Compound & System & Functional & Remark & Result \\
\hline
amorphous mixed oxide of indium, gallium and zinc in the atomic proportions 3:1:2 & In atom (bonded to 5 O and 1 H; to 5 O without the defect; 2.10 Å from the defect) at interstitial H (charge -1; as H on metal; nearest metals Zn at 1.6 Å, In at 2.1 Å, Zn at 2.6 Å, Zn at 2.7 Å and Zn at 3.1 Å) & DFT (r2SCAN) & not checked against measurements; a learned potential made the glass; usually not the lowest form at this charge; without the cell's charged background, about 0.2 eV higher per unit of positive charge; with the core hole its sign may differ & initial-state ΔBE(In 1s) vs. the In mean in the defect-free film 0.02 eV; In 1s binding energy shift in the initial-state approximation, relative to the same atom without the defect -0.17 eV \\
splitting of chemisorbed NH$_{2}$ into adsorbed NH and a hydrogen adatom on Si-terminated CoSi$_{2}$(111) & - & rev-vdW-DF2 & this method missed its lab check & E$_{a}$ from the adsorbed reactant 1.51 eV \\
amorphous Si$_{3}$N$_{4}$ with 4.3 NH$_{2}$ and 4.3 NH per 100 Å² of surface & reaction Zr(NMe2)4 → ZrC8H24N4* (in which the surface's N-Si bond parts; Zr(NMe2)4 = tetrakis(dimethylamido)zirconium), 1.16 nm² cell & optB88-vdW//r²SCAN+rVV10 & not checked against measurements; its edge-sharing tetrahedra may be unusually reactive; one patch of a glass that a learned potential made; other bonds change too; the slab has a lower form & ΔE$_{rxn}$ (separated reactants → adsorbed products, surface annealed) -2.14 eV \\
a-InGaZnO$_{4}$ (cooling rate 270 K/ps) & In atom (neighbours O at 2.06, 2.15, 2.20, 2.37 and 2.37 Å; nearest metal Ga at 3.30 Å; 4.27 Å from the defect) at an O vacancy (charge +1; the missing O was bonded to 1 In and 2 Zn; nearest metals Zn at 1.9 Å, Zn at 2.0 Å, In at 2.7 Å, Ga at 3.6 Å and Zn at 3.6 Å) & DFT (r2SCAN) & not checked against measurements; a learned potential made the glass; this method's Ga and In couplings were 30 to 70% too small in two measured radicals; the isotropic part lacks core polarization; this form is never the stable one in HSE06 & ¹¹⁵In hyperfine tensor average (A$_{xx}$ + A$_{yy}$ + A$_{zz}$)/3 65.9 MHz; ¹¹⁵In A-tensor principal value (smallest by absolute value) 64.9 MHz; principal value of A(¹¹⁵In) with the second-largest magnitude 65.0 MHz; ¹¹⁵In hyperfine interaction along the principal axis of strongest coupling 67.7 MHz \\
amorphous mixed oxide of indium, gallium and zinc in the atomic proportions 3:1:1 & In atom (bonded to 6 O; 3.72 Å from the defect) at an O vacancy (charge 0; the missing O was bonded to 3 In; nearest metals In at 1.7 Å, In at 1.8 Å, In at 2.2 Å, In at 3.2 Å and Ga at 3.6 Å) & HSE06 on r²SCAN geometries & such values missed their lab check, which had only other elements; a learned potential made the glass & nuclear quadrupole interaction constant C_Q(¹¹⁵In) -292 MHz \\
wurtzite aluminum nitride & point defect $\mathrm{B_{Al}}$, charge +1, spin 1/2, about Cs symmetry, nucleus: N with 3 Al at 1.88 to 1.90 Å, with the most spin & hybrid DFT (HSE06) & - & a$_{iso}$(¹⁴N) 24.5 MHz; b(¹⁴N) in A∥ = a + 2b 36.9 MHz; ¹⁴N NQCC 5.85 MHz; η$_{EFG}$ 0.03; integrated spin magnetization in the atom's Voronoi volume 0.814 electrons; local s-channel spin population (PAW-sphere projection) 0.019 electrons \\
(0001) surface of GaN, three quarters of its topmost gallium atoms capped by OH and the remainder by H$_{2}$O, following adsorption of 1.9 HF per square nanometer & removal of one surface atom as NH3(g), 1.05 nm² cell & HSE06//r²SCAN+rVV10 & not checked against measurements; an upper bound; the polar slab has an unscreened field; the starting surface has a lower form & removal energy at the easiest site found, with any ligands taken from the surface 2.21 eV \\
clean Ru(0001) surface & reaction HfCl4 → HfCl3* + Cl* at a full inhibitor layer of iodoethane (bound by EtI → C2H4* + I* + ½ H2; 2.5 per nm²), 1.57 nm² cell & r²SCAN+rVV10 & an unconfirmed saddle; the inhibitors move aside, over an unknown barrier & reacting Hf–Cl bond distance at the saddle point 3.07 Å; reacting Hf–Ru bond distance at the saddle point 2.63 Å; reacting Cl–Ru bond distance at the saddle point 3.26 Å \\
polar orthorhombic (Pca21) HfO2 with Gd on 6.25% of the cation sites and Ta on 6.25% of the cation sites & stress-free, one quasi-random Hf28Gd2Ta2O64 cell, uniform polarization reversal through the tetragonal structure & DFT (LDA) & the same calculation in r2SCAN+rVV10 missed its lab check; real films switch at far lower fields & E$_{c}$ (intrinsic, max. path slope, forward) 15.5 MV/cm; intrinsic coercive field from the maximum slope of the switching path, backward 16.2 MV/cm \\
orthorhombic Pca2₁ ZrO$_{2}$ with Ge on 12.5% of cation sites, the dopants ordered in consecutive neighbouring cation planes perpendicular to the polar phase's a axis & stress-free, Zr28Ge4O64 cell & r²SCAN+rVV10 & not checked against measurements & lattice constant a 5.242 Å; lattice constant b 5.033 Å; c-axis lattice parameter 5.077 Å \\
GeHFCl⁻ formation by electron attachment to gas-phase GeH$_{2}$FCl with loss of a neutral hydrogen atom & - & CCSD(T)//ωB97X-D3(BJ) & not checked against measurements & minimum energy thermochemically required for the reaction at 0 K 0.69 eV \\
gaseous MoH2Cl4⁺ & doublet, in loosely held pieces, cation of: tetrachlorodihydridomolybdenum & ωB97X-D3(BJ) & - & Hirshfeld charge q(Mo) 0.77 e; Hirshfeld partial charge on each hydrogen atom 0.01 e; Hirshfeld partial charge on each chlorine atom 0.06 e; integrated spin density on the Mo atom (Hirshfeld partitioning) 0.73; unpaired spin population on each hydrogen from Hirshfeld analysis 0.00; unpaired spin population on each chlorine from Hirshfeld analysis 0.06 \\